DFT results

[ωB97X-D3(BJ)] gaseous AlH(vinyl)⁺, singlet, cation of: hydrido(vinyl)aluminium: aluminum–hydrogen distance (centre to ligand) = 1.551 Å, aluminum–carbon distance (centre to ligand) = 1.879 Å, C–Al–H angle = 177 °